formula  space group  system  method  remark  surface energy σ [J/m2]
MnNbP2  P-3m1  (10-10) surface, 11.5 Å film  optB86b-vdW  doubtful: it includes the strain energy of another functional's geometry  1.80
La4S5O(010) surface  #8  d_slab = 8.6 Å  PBE+D3(BJ)  doubtful: it includes the strain energy of another functional's geometry  0.85
Ga2AlBi3(100) surface  #119  d_slab = 4.5 Å  PBE  doubtful: it includes the strain energy of another functional's geometry  0.27
CdZnS2  P3m1  (11-20) surface, 3.9 Å film  PET-OMAD-S (machine-learned potential)  -  0.33
CdZnSeTe(11-20) surface  #160  d_slab = 19.7 Å  PET-OMAD-S (machine-learned potential)  -  0.32
PdNiSi2(010) surface  #26  d_slab = 11.9 Å  PBE  -  1.70
Au3AgIn(11-20) surface  #156  d_slab = 6.9 Å  PBE  -  0.67
CsICl2(11-20) surface  #166  d_slab = 15.0 Å  PBE+D3  doubtful: it includes the strain energy of another functional's geometry  0.15
Al2CS  R-3m  (11-20) surface, 6.4 Å film  PBEsol  doubtful: it includes the strain energy of another functional's geometry  1.65
BaS2(100) surface  #65  d_slab = 4.3 Å  PBE  -  0.52
rock-salt ScSb  Fm-3m  (001) surface, 5.9 Å film  WC  doubtful: it includes the strain energy of another functional's geometry  0.65
rhombohedral LiNbO3(11-20) surface  #161  d_slab = 10.3 Å  PBEsol  -  1.11
fluorite-type NiSi2(110) surface  -  d_slab = 9.6 Å  PBE  -  1.13
MgZr(11-20) surface  #166  d_slab = 6.1 Å  r2SCAN  -  1.43
FeB(110) surface  #141  d_slab = 5.1 Å  PBEsol  -  2.58
L10 PdNi(110) surface  #123  d_slab = 11.3 Å  RPBE  -  1.46
ZrTiGe2Si2(110) surface  #22  d_slab = 11.0 Å  PBE  -  1.74
Zn2SeTe(100) surface  #31  d_slab = 6.2 Å  MACE-MPA-0 (machine-learned potential)  -  0.21
BaNi2P2  I4/mmm  (101) surface, 11.3 Å film  SevenNet-0 (machine-learned potential)  -  0.52
TiPtSi2(010) surface  #26  d_slab = 4.7 Å  PBE  -  1.23
L10 NiPt(101) surface  -  d_slab = 17.4 Å  MEAM (force field)  -  1.66
TiGeSi(100) surface  #43  d_slab = 3.7 Å  PET-OMAD-S (machine-learned potential)  -  1.84
Hg4S2SeTe(010) surface  #8  d_slab = 8.6 Å  MACE-MPA-0 (machine-learned potential)  -  0.08
Fe2GeSi(100) surface  #4  d_slab = 13.7 Å  r2SCAN  doubtful: it includes the strain energy of another functional's geometry  1.31